First-principles data

SrHSI (No. 186) | r2SCAN (remark: without LO-TO splitting) | top zone-centre optical mode: 2693 cm-1
α-SnS | r2SCAN (remark: without LO-TO splitting) | top zone-centre optical mode: 295 cm-1
In₂Al₂As₃Sb (No. 160), +1% uniaxial deformation along [1-100] | r2SCAN (remark: without LO-TO splitting) | top zone-centre optical mode: 360 cm-1
Al₅P₄As (No. 82) | PET-OMat-S (machine-learned potential) (remark: without LO-TO splitting) | top zone-centre optical mode: 423 cm-1